DFT results

Compound	System	Method	Remark	²H quadrupole coupling constant C_Q [MHz]	Electric field gradient asymmetry parameter
amorphous oxide with a metal composition of In:Ga:Zn = 3:1:2	H atom (of a hydroxyl; nearest O at 0.973 and 2.07 Å; its O has In at 2.13 Å (which has 5 O), In at 2.16 Å (6 O)) at interstitial H (charge +1; as a hydroxyl; nearest metals In at 2.6 Å, In at 2.7 Å, Ga at 2.9 Å, In at 3.0 Å and Ga at 3.1 Å)	HSE06 on r²SCAN geometries	such values missed their lab check, which had only other elements; a learned potential made the glass	0.273	0.04
amorphous oxide with a metal composition of In:Ga:Zn = 4:2:3	H atom (of a hydroxyl; nearest O at 0.989 and 1.73 Å; its O has Zn at 2.10 Å (which has 4 O), In at 2.16 Å (6 O), In at 2.25 Å (6 O)) at interstitial H (charge +1; as a hydroxyl; nearest metals Zn at 2.4 Å, Zn at 2.5 Å, Ga at 2.6 Å, In at 2.7 Å and In at 2.8 Å)	r2SCAN	such values missed their lab check, which had only other elements; a learned potential made the glass	0.215	0.03
low-density a-InGaZnO₄ model with ρ = 5.24 g·cm⁻³	H atom (neighbours In at 1.84 Å (which has 4 O), In at 1.87 Å (4 O); nearest O at 2.40 and 2.58 Å) at interstitial H (charge -1; as H on metal; nearest metals In at 1.8 Å, In at 1.9 Å, Zn at 2.8 Å, Zn at 3.0 Å and Zn at 3.3 Å)	LAK on r²SCAN geometries	such values missed their lab check, which had only other elements; a learned potential made the glass; usually not the lowest form at this charge; includes a lasting rearrangement of the glass	0.059	0.44
amorphous oxide with a metal composition of In:Ga:Zn = 1:3:2	H atom (neighbours Ga at 1.65 Å (which has 3 O), Ga at 1.85 Å (3 O); nearest O at 2.70 and 2.74 Å) at an O vacancy holding one H (charge +1; as H on metal; the missing O was bonded to 3 Ga; nearest metals Ga at 1.7 Å, Ga at 2.0 Å, Ga at 2.2 Å, Ga at 3.5 Å and Ga at 3.5 Å)	LAK on r²SCAN geometries	such values missed their lab check, which had only other elements; a learned potential made the glass	0.064	0.42
amorphous oxide with a metal composition of In:Ga:Zn = 2:1:1	H atom (of a hydroxyl; nearest O at 0.977 and 2.16 Å; its O has In at 2.20 Å (which has 5 O), Zn at 2.27 Å (4 O), In at 2.49 Å (6 O)) at interstitial H (charge +1; as a hydroxyl; nearest metals Zn at 2.6 Å, In at 2.6 Å, In at 2.6 Å, Zn at 3.0 Å and Ga at 3.0 Å)	r2SCAN	such values missed their lab check, which had only other elements; a learned potential made the glass	0.267	0.08
amorphous In-Ga-Zn oxide (In:Ga:Zn = 2:3:1)	H atom (of a hydroxyl; nearest O at 0.992 and 1.64 Å; its O has Zn at 1.96 Å (which has 4 O), In at 2.20 Å (4 O), In at 2.23 Å (6 O)) at interstitial H (charge -1; as a hydroxyl; nearest metals Zn at 2.5 Å, Ga at 2.6 Å, In at 2.8 Å, In at 2.9 Å and In at 3.0 Å)	LAK on r²SCAN geometries	such values missed their lab check, which had only other elements; a learned potential made the glass; metals trap two of the electrons, and in HSE06 such forms are almost never as stable as charge +1; includes a lasting rearrangement of the glass	0.207	0.01
amorphous In-Ga oxide (In:Ga = 1:1)	H atom (neighbours Ga at 1.61 Å (which has 3 O), In at 2.32 Å (5 O), In at 2.34 Å (4 O); nearest O at 2.71 and 2.82 Å) at an O vacancy holding two H (charge 0; as two H on metals; the missing O was bonded to 2 In and 1 Ga; nearest metals Ga at 1.9 Å, In at 2.1 Å, In at 2.2 Å, Ga at 3.6 Å and In at 3.7 Å)	r2SCAN	such values missed their lab check, which had only other elements; a learned potential made the glass	0.071	0.22
amorphous oxide with a metal composition of In:Ga:Zn = 1:1:4	H atom (of a hydroxyl; nearest O at 0.971 and 2.39 Å; its O has Zn at 2.06 Å (which has 5 O), In at 2.12 Å (6 O)) at interstitial H (charge -1; as a hydroxyl; nearest metals In at 2.4 Å, Zn at 2.5 Å, In at 2.6 Å, Zn at 2.6 Å and Ga at 3.5 Å)	HSE06 on r²SCAN geometries	such values missed their lab check, which had only other elements; a learned potential made the glass; it may ionize in a larger cell; metals trap two of the electrons, and in HSE06 such forms are almost never as stable as charge +1	0.284	0.03